Computed values

formula; symmetry; functional; formation energy from the elements [eV/atom]; measured
TaSmBa2O6; R-3, No. 148; r2SCAN; -3.42; -
SnCaRb2F6; Fm-3m, No. 225; r²SCAN+rVV10; -3.15; -
SnMg2Sb2; P-3m1, No. 164; r²SCAN+rVV10; -0.28; -
InPd2K2; P4/nmm, No. 129; r2SCAN; -0.26; -
HfGe2O6; R3, No. 146; r²SCAN+rVV10; -2.43; -
Be2NiTi; P4/mmm, No. 123; r2SCAN; -0.26; -
TaCaO2N; P212121, No. 19; r²SCAN+rVV10; -2.73; -
PtCaNaH6; F-43m, No. 216; r2SCAN; -0.48; -
PbMgK2; Cmcm, No. 63; r²SCAN+rVV10; -0.22; -
GeSb; Fm-3m, No. 225; r2SCAN; 0.20; -
CdI2-type SiS2; P-3m1; r²SCAN+rVV10; -0.66; SiS2 (Ibam): formation enthalpy = -250.6 kJ/mol (298 K)
Ta2MgK2O7; R-3m, No. 166; r2SCAN; -2.72; -